An O atom (bonded to 4 In; 3.07 Å from the defect) at interstitial H (charge -1; as a hydroxyl; nearest metals Zn at 2.5 Å, Zn at 2.6 Å, Zn at 2.6 Å, Ga at 2.7 Å and In at 2.7 Å) in amorphous In-Ga-Zn oxide (In:Ga:Zn = 2:1:3) was studied in r²SCAN (remark: not checked against measurements; a learned potential made the glass; it may ionize in a larger cell; metals trap two of the electrons, and in HSE06 such forms are almost never as stable as charge +1; without the cell's charged background, about 0.2 eV higher per unit of positive charge; with the core hole its sign may differ), where its initial-state O 1s binding-energy shift (relative to its element's mean in the defect-free film) equals -0.15 eV and its initial-state O 1s binding-energy shift (relative to the same atom without the defect) equals -0.18 eV.
An O atom (bonded to 2 In and 1 Ga; 1.59 Å from the defect) at interstitial H (charge +1; as a hydroxyl; nearest metals In at 2.5 Å, In at 2.5 Å, In at 2.7 Å, Ga at 2.7 Å and Ga at 2.7 Å) in non-crystalline In-Ga oxide of metal composition In:Ga = 1:2 was studied in r²SCAN (remark: not checked against measurements; a learned potential made the glass; without the cell's charged background, about 0.2 eV higher per unit of positive charge; with the core hole its sign may differ), where its initial-state O 1s binding-energy shift (relative to its element's mean in the defect-free film) equals 0.19 eV and its initial-state O 1s binding-energy shift (relative to the same atom without the defect) equals 0.61 eV.
Within r²SCAN, an O atom (bonded to 4 In; 1.95 Å from the defect) at interstitial H (charge +1; as a hydroxyl; nearest metals In at 2.6 Å, In at 2.8 Å, In at 2.9 Å, In at 2.9 Å and In at 3.1 Å) in non-crystalline In-Zn oxide of metal composition In:Zn = 5:1 (remark: not checked against measurements; a learned potential made the glass; without the cell's charged background, about 0.2 eV higher per unit of positive charge; with the core hole its sign may differ) is found to have an initial-state O 1s binding-energy shift (relative to its element's mean in the defect-free film) of 0.07 eV and an initial-state O 1s binding-energy shift (relative to the same atom without the defect) of 0.05 eV.
Within r²SCAN, an O atom (neighbours Ga at 1.85 Å (which has 4 O), Ga at 1.95 Å (4 O), Ga at 1.97 Å (4 O); 2.09 Å from the defect) at an O vacancy (charge +2; the missing O was bonded to 2 Ga and 1 Zn; nearest metals Ga at 1.9 Å, Zn at 2.3 Å, Ga at 2.6 Å, Zn at 3.2 Å and Zn at 3.2 Å) in amorphous multicomponent oxide with In, Ga and Zn cations in a mole ratio of 1:2:1 (remark: not checked against measurements; a learned potential made the glass; without the cell's charged background, about 0.2 eV higher per unit of positive charge; with the core hole its sign may differ) is found to have an initial-state O 1s binding-energy shift (relative to its element's mean in the defect-free film) of 0.96 eV and an initial-state O 1s binding-energy shift (relative to the same atom without the defect) of 0.90 eV.
An O atom (bonded to 1 In, 1 Ga and 1 Zn; 2.90 Å from the defect) at interstitial H (charge -1; as H on metal; nearest metals Ga at 1.7 Å, Zn at 1.9 Å, Ga at 2.5 Å, Ga at 2.6 Å and Ga at 3.2 Å) in amorphous multicomponent oxide with In, Ga and Zn cations in a mole ratio of 1:4:1 was studied in r²SCAN (remark: not checked against measurements; a learned potential made the glass; usually not the lowest form at this charge; without the cell's charged background, about 0.2 eV higher per unit of positive charge; with the core hole its sign may differ), where its initial-state O 1s binding-energy shift (relative to its element's mean in the defect-free film) equals -0.67 eV and its initial-state O 1s binding-energy shift (relative to the same atom without the defect) equals -0.18 eV.
Within r²SCAN, an O atom (bonded to 1 In and 2 Ga; 3.93 Å from the defect) at interstitial H (charge -1; as H on metal; nearest metals Ga at 1.6 Å, Ga at 2.3 Å, Ga at 2.5 Å, Ga at 2.7 Å and Ga at 3.0 Å) in amorphous multicomponent oxide with In, Ga and Zn cations in a mole ratio of 2:3:1 (remark: not checked against measurements; a learned potential made the glass; usually not the lowest form at this charge; without the cell's charged background, about 0.2 eV higher per unit of positive charge; with the core hole its sign may differ) is found to have an initial-state O 1s binding-energy shift (relative to its element's mean in the defect-free film) of -0.54 eV and an initial-state O 1s binding-energy shift (relative to the same atom without the defect) of -0.02 eV.
Within r²SCAN, an O atom (bonded to 3 Ga; 3.88 Å from the defect) at an O vacancy holding two H (charge 0; as two H on metals; the missing O was bonded to 1 In, 1 Ga and 1 Zn; nearest metals Ga at 1.8 Å, Zn at 1.9 Å, In at 2.2 Å, Ga at 3.2 Å and Ga at 3.5 Å) in amorphous multicomponent oxide with In, Ga and Zn cations in a mole ratio of 3:2:1 (remark: not checked against measurements; a learned potential made the glass; with the core hole its sign may differ) is found to have an initial-state O 1s binding-energy shift (relative to its element's mean in the defect-free film) of 0.65 eV and an initial-state O 1s binding-energy shift (relative to the same atom without the defect) of -0.03 eV.